Simulation summary

crystal & space group & system & method & result \\
\hline
Cd2CaSb2 & P-3m1 & free carriers (electrons) & HSE06 + SOC & S at carrier concentration 1e+18 cm⁻³ and T = 600 K -545 uV/K; S at carrier concentration 1e+19 cm⁻³ and T = 600 K -359 uV/K; S at carrier concentration 1e+20 cm⁻³ and T = 600 K -183 uV/K; S at carrier concentration 1e+21 cm⁻³ and T = 600 K -56 uV/K \\
TiGeVO6 & P4_2nm & - & r2SCAN+U and HSE06 & high-frequency dielectric constant 5.71; index of refraction (n) 2.39; birefringence Δn 0.129; reflectivity below the band gap 0.168; optical polarizability 13.0 Å³ per formula unit; highest longitudinal-optic (LO) polar mode frequency 847 cm⁻¹ \\
MnRb2Se2 & Ibam & - & r2SCAN+rVV10 & mean force-constant self-term for Rb 30 N/m; mean force-constant self-term for Mn 103 N/m; mean force-constant self-term for Se 79 N/m \\
tetragonal WBaO4 & - & - & r2SCAN & vib. free energy (50 K) 63 meV atom⁻¹; vib. free energy (100 K) 60 meV atom⁻¹; vib. free energy (200 K) 45 meV atom⁻¹; vib. free energy (298 K) 22 meV atom⁻¹; vib. free energy (600 K) -85 meV atom⁻¹; vib. free energy (1000 K) -281 meV atom⁻¹ \\
Mn2SiSe4 & Pnma & - & HSE06 & high-frequency dielectric constant 6.65; index of refraction (n) 2.58; birefringence Δn 0.133; reflectivity below the band gap 0.195; optical polarizability 25.1 Å³ per formula unit \\
SrN2H4 & I4_1/amd & holes & HSE06 + SOC & S at carrier concentration 1e+18 cm⁻³ and T = 900 K 819 uV/K; S at carrier concentration 1e+19 cm⁻³ and T = 900 K 620 uV/K; S at carrier concentration 1e+20 cm⁻³ and T = 900 K 422 uV/K; S at carrier concentration 1e+21 cm⁻³ and T = 900 K 222 uV/K \\
GaKH4 & Pnma & holes & HSE06 + SOC & peak relaxation-time-normalized power factor at 300 K 17 ×10¹⁰ W/(m K² s); peak relaxation-time-normalized power factor at 600 K 33 ×10¹⁰ W/(m K² s); peak relaxation-time-normalized power factor at 900 K 40 ×10¹⁰ W/(m K² s) \\
ordered Hg0.2Cd0.8Se & R3m & - & r2SCAN+rVV10 and r2SCAN & elastic stiffness constant C11 77.9 GPa; elastic stiffness constant C12 44.7 GPa; elastic stiffness constant C13 40.0 GPa; elastic stiffness constant C33 81.8 GPa; elastic stiffness constant C44 12.0 GPa; elastic stiffness constant C14 -6.4 GPa \\
Al5AgSe8 & P-42m & free carriers (electrons) & r2SCAN + SOC & peak relaxation-time-normalized power factor at 300 K 7.9 ×10¹⁰ W/(m K² s); peak relaxation-time-normalized power factor at 600 K 28 ×10¹⁰ W/(m K² s); peak relaxation-time-normalized power factor at 900 K 55 ×10¹⁰ W/(m K² s) \\
AuMn & P4/mmm & - & PBEsol & electronic mean free path λ at T = 300 K weighted by contribution to the current 6.4 nm; abs((j_↑ − j_↓)/(j_↑ + j_↓)) 0.0 % \\
Ga2Te3 & I4_1md & free carriers (electrons) & HSE06 + SOC & S at carrier concentration 1e+18 cm⁻³ and T = 300 K -492 uV/K; S at carrier concentration 1e+19 cm⁻³ and T = 300 K -297 uV/K; S at carrier concentration 1e+20 cm⁻³ and T = 300 K -130 uV/K; S at carrier concentration 1e+21 cm⁻³ and T = 300 K -37 uV/K \\
Y3NaSiS7 & P6_3 & at a temperature of 300 K & r2SCAN & cutoff frequency for 50% of the phonon heat transport 47 cm⁻¹; cutoff frequency for 90% of the phonon heat transport 128 cm⁻¹ \\